When C15 NdPt₂(110)/α-Li₃N(101̄0) is calculated with r2SCAN+rVV10 with HSE06 band edges (remark: this method failed a lab check: a barrier's change between two metals on one substrate; 4f levels left out), the barrier height Φ_Bn is 0.26 eV and the barrier height Φ_Bp is 1.74 eV.
When Pm-3m ThTe(100) on P41212 TeO2(100) is calculated with r2SCAN+rVV10 with HSE06 band edges (remark: this method failed a lab check: a barrier's change between two metals on one substrate), the barrier height Φ_Bn is 2.62 eV and the barrier height Φ_Bp is 1.51 eV.
We ran r2SCAN+rVV10 on Pnma HfSi(001) on P4/mbm Nb3B2(100) and found that its work per unit area to separate the interface into two free surfaces is 3.69 J/m², its shortest film–substrate distance is 2.08 Å and its ΔΦ (film relative to the substrate) is 0.36 eV.
We ran r2SCAN+rVV10 with dielectric-dependent hybrid r2SCAN band edges on cubic germanium(110) with a tetragonal InGaAs₂(112) [zincblende (110)] overlayer, fit 3 (remark: not checked against measurements) and found that its VBO (film relative to the substrate) is -0.47 eV and its CBO (film relative to the substrate) is -0.49 eV.
When the gallium nitride (0001)–YGa interface is calculated with r2SCAN with HSE06 band edges (remark: this method failed its lab check), the barrier height Φ_Bn is 1.00 eV and the barrier height Φ_Bp is 2.15 eV.
We ran r2SCAN meta-GGA on a Pd₃Mo electrode on a-HfO₂ (remark: a learned potential made the glass; this method failed a lab check: effective work function on HfO₂) and found that its gate electrode EWF is 4.539 eV.
When P6/mmm MgB2(10-11) on F-43m SiC(110) is calculated with r2SCAN+rVV10 (remark: this method failed a lab check: work of separation), the work per unit area to separate the interface into two free surfaces is 2.83 J/m².
When Se substituting for Si at the Er₃Si₅(0001)/Si(111) interface (2D concentration of 0.65×10¹⁴ atoms per cm²) is calculated with r2SCAN meta-GGA (remark: an idealized interface; this method failed its lab check), the energy of segregation from the silicon interior to the interface is -1.68 eV, the E_seg (relative to bulk Er₃Si₅) is 1.39 eV and the n-SBH shift relative to the undoped interface is -0.01 eV.
When crystalline TaZr on amorphous ZrO2 with 2 O/nm² between them is calculated with r2SCAN meta-GGA (remark: a learned potential made the glass; this method failed its lab check), the gate electrode EWF is 3.664 eV.
When SiO₂(amorphous)/HfO₂(largely crystalline) with a layer of 50% Ca–50% Sn mixed oxide is calculated with r2SCAN meta-GGA (remark: a learned potential made the glass), the V_t shift is -0.522 V, the thickness increase is 2.400 Å and the E_form per cation w.r.t. crystalline oxide is -0.039 eV.
When β-Al0.75Ga1.25O3/β-In0.25Ga1.75O3 on β-Al0.75In0.25GaO3(−201) is calculated with a dielectric-dependent hybrid with spin–orbit coupling, the CBO (second layer relative to the first layer) is -0.609 eV, the theoretical E_g(first layer) is 5.709 eV and the theoretical E_g(second layer) is 4.867 eV.
When the indium phosphide (110)–ZrRu interface is calculated with r2SCAN meta-GGA, the specific interface energy γ_i is 0.22 J/m².
When the 6H-SiC(0001̄)–dizirconium silicide interface is calculated with r2SCAN meta-GGA, the specific interface energy γ_i is 1.47 J/m².
We ran r2SCAN+rVV10 with HSE06 band edges on trigonal SrMg₂Sb₂(0001) with an orthorhombic InGaN₂(100) [wurtzite (11-20)] overlayer and found that its VBO (film relative to the substrate) is -0.68 eV and its CBO (film relative to the substrate) is -0.38 eV.
We ran r2SCAN+rVV10 with HSE06 band edges on Os(0001) on Si-ended La2SiO5(010) (X1 oxyorthosilicate structure) and found that its barrier height Φ_Bn is 2.51 eV.
We ran r2SCAN+rVV10 on a film of orthorhombic ruthenium diphosphide (010) on monoclinic arsenic telluride (001) and found that its work per unit area to separate the interface into two free surfaces is 0.76 J/m², its shortest film–substrate distance is 2.37 Å and its interface dipole is 0.62 eV.
When an Au₃Ir electrode on a-SiO₂ is calculated with r2SCAN meta-GGA (remark: a learned potential made the glass), the gate electrode EWF is 4.814 eV, the vacuum work function of the separated metal slab is 5.088 eV and the unrelaxed W_sep is 0.127 J/m².
We ran HSE06 with spin–orbit coupling on the interface of MgS₀.₂₅Se₀.₇₅ with ZnS₀.₅₆₂₅Te₀.₄₃₇₅ grown on InP(001) and found that its CBO (second layer relative to the first layer) is -0.183 eV, its VBO (first layer relative to the second layer) is -1.390 eV, its theoretical E_g(first layer) is 3.623 eV and its theoretical E_g(second layer) is 2.049 eV.
We ran r2SCAN+rVV10 with HSE06 band edges on P6222 NbGe2(10-10) on P-4m2 AlInP2(100) [zincblende (110)] (remark: this method failed a lab check: a barrier's change between two metals on one substrate) and found that its barrier height Φ_Bn is 0.97 eV and its barrier height Φ_Bp is 1.22 eV.
We ran HSE06 with spin–orbit coupling on CdS0.6875Te0.3125/Hg0.25Cd0.75Se on GaSb(001) and found that its CBO (second layer relative to the first layer) is -0.497 eV, its VBO (first layer relative to the second layer) is 0.118 eV, its theoretical E_g(first layer) is 1.298 eV and its theoretical E_g(second layer) is 0.918 eV.
When a film of tetragonal silver indium sulfide (101) on tetragonal cadmium silicon arsenide (101), fit 2 is calculated with r2SCAN+rVV10, the reversible work per unit area to separate the interface into two free surfaces is 0.64 J/m², the shortest cross-interface distance d_min is 2.55 Å and the interface dipole is 0.91 eV.
When a film of orthorhombic nickel germanide (001) on tetragonal tin monoxide (001) is calculated with r2SCAN+rVV10 (remark: this method failed a lab check: work of separation), the work per unit area to separate the interface into two free surfaces is 0.79 J/m².
We ran r2SCAN+rVV10 on a film of rhombohedral aluminum fluoride (101̄4) on orthorhombic strontium pyroniobate (010) and found that its work per unit area to separate the interface into two free surfaces is 0.97 J/m², its shortest film–substrate distance is 1.95 Å and its interface dipole is 4.63 eV.
When the interface of Si₀.₈₁₂₅Ge₀.₁₈₇₅ with Si₀.₆₈₇₅Ge₀.₃₁₂₅ grown on Si₀.₇₅Ge₀.₂₅(001) is calculated with HSE06 with spin–orbit coupling, the CBO (second layer relative to the first layer) is 0.108 eV, the VBO (first layer relative to the second layer) is -0.106 eV, the theoretical E_g(first layer) is 1.007 eV and the theoretical E_g(second layer) is 1.009 eV.
We ran r2SCAN+rVV10 on a film of cubic ScNiSb(100) on orthorhombic barium titanate (100) and found that its work per unit area to separate the interface into two free surfaces is 1.59 J/m², its shortest film–substrate distance is 1.80 Å and its interface dipole is -0.10 eV.
When a film of cubic FeNi₃(111) on rhombohedral Ge₄As₂Te₇(0001) is calculated with r2SCAN+rVV10 (remark: this method failed a lab check: work of separation), the work per unit area to separate the interface into two free surfaces is 1.59 J/m².
We ran r2SCAN meta-GGA on H dissolved in Au at 500 K and found that its Gibbs free energy of grain boundary segregation is -0.125 eV, its minimum segregation energy is -0.239 eV and its change in crystal volume due to one solute atom is 5.167 Å3.
When I4/mcm W5Si3(101) on P4/mmm CoPt(101) is calculated with r2SCAN+rVV10, the work per unit area to separate the interface into two free surfaces is 4.25 J/m², the shortest film–substrate distance is 2.38 Å and the ΔΦ (film relative to the substrate) is -0.29 eV.
When the silicon(110)–nitinol interface is calculated with r2SCAN with HSE06 band edges (remark: this method failed its lab check), the barrier height Φ_Bn is 0.44 eV and the barrier height Φ_Bp is 0.68 eV.
We ran r2SCAN+rVV10 on P-6m2 MoP(0001) on P-3m1 Ge2Sb2Te5(0001) and found that its shortest film–substrate distance is 2.63 Å and its interface dipole is -0.17 eV.
When O_i at the C54-TiSi₂(010)/Si(001) interface (2D concentration of 1.35×10¹⁴ atoms per cm²) is calculated with r2SCAN meta-GGA (remark: an idealized interface; this method failed its lab check), the n-SBH shift relative to the undoped interface is -0.01 eV.
We ran r2SCAN+rVV10 on a film of orthorhombic AlGaN₂(010) on cubic tantalum nitride (100) (remark: this method missed its lab check) and found that its out-of-plane static dielectric constant of the film is 8.76.